First-principles data

Formula; Space group; Method; Mean Bader basin volume (Y) [Å³]; Mean Bader basin volume (Ga) [Å³]; Mean Bader basin volume (C) [Å³]; Mean Bader basin volume (Sb) [Å³]
orthorhombic Y₄GaCSb; Cmcm, No. 63; DFT-r2SCAN; 17.4; 42.8; 18.0; 45.5